Computed values

We ran DFT-r2SCAN on B2 TiRu in Pm-3m (+2.25% shear strain between [001] and [110]) and found that its D(E) averaged from about 0.2 eV below to about 0.2 eV above E_F is 0.224 states/eV per atom, its mean Fermi speed is 7.472 10⁵ m/s, its E(ε) − E(0) is 2.151 meV atom⁻¹ and its shear stress σ_s is 2.055 GPa. We ran vdW-DF3-opt2 on intermetallic Ti4NiAu in P4/mmm and found that its D(E) averaged from about 0.2 eV below to about 0.2 eV above E_F is 0.688 states/eV per atom. When TiVW6 in P4/mmm is calculated with DFT-PBEsol (remark: doubtful: the average over energy may be far from the value at the Fermi level itself, and can even change the other way), the D(E) averaged from about 0.2 eV below to about 0.2 eV above E_F is 0.541 states/eV per atom. We ran optB88-vdW on intermetallic Co2Fe3 in C2/m and found that its D(E) averaged from about 0.2 eV below to about 0.2 eV above E_F is 0.844 states/eV per atom, its spin polarization near the Fermi level is -60.85 % and its maximum spin magnetic moment on a single atom is 2.547 μ_B. We ran DFT-r2SCAN on intermetallic Hf2VIn in P4/mmm and found that its D(E) averaged from about 0.2 eV below to about 0.2 eV above E_F is 0.970 states/eV per atom, its mean Fermi speed is 3.034 10⁵ m/s, its polarization-averaged intraband plasma energy is 3.778 eV, its in-plane Drude plasma frequency is 4.254 eV, its bare c-axis plasma frequency ω_p,c is 2.574 eV and its product of resistivity and electron mean free path, averaged over directions is 12.29 10⁻¹⁶ Ω m². When the molybdenum zirconium nitride Mo2ZrN in Cmmm is calculated with DFT (LDA), the D(E) averaged from about 0.2 eV below to about 0.2 eV above E_F is 0.864 states/eV per atom and the mean Fermi speed is 3.271 10⁵ m/s. When HfNb5 in Cmmm (at 7.5 GPa) is calculated with vdW-DF-cx, the D(E) averaged from about 0.2 eV below to about 0.2 eV above E_F is 1.415 states/eV per atom. We ran HSE12 on Zr2Fe2Al in Immm (+1.5% uniaxial strain along [100]) and found that its D(E) averaged from about 0.2 eV below to about 0.2 eV above E_F is 0.402 states/eV per atom, its E(ε) − E(0) is 1.821 meV atom⁻¹ and its applied uniaxial stress (σ > 0 for tension) is 2.587 GPa.